DFT results

AlIn3P2As2 (space group Fmm2) was studied in r²SCAN (remark: doubtful: it includes the strain energy of another functional's geometry), where its energy relative to the composition-weighted average of In$_{2}$PAs and Al$_{2}$PAs in their P$\bar{4}$m2 forms equals 3.221 meV per atom.